{"compound": "C2H2(ads) on surface-fluorinated α-phase Al2O3(0001) with 15.3 bridging F per 100 Å²", "system": "associative (non-dissociative) adsorption at 0.73 nm⁻²", "method": "r2SCAN+rVV10", "shortest nonbonded distance from C of the adsorbed species to Al of the substrate surface [Å]": 3.73, "largest C-H bond length change upon adsorption [Å]": 0.001, "largest change in C-C bond length on adsorption [Å]": 0.000}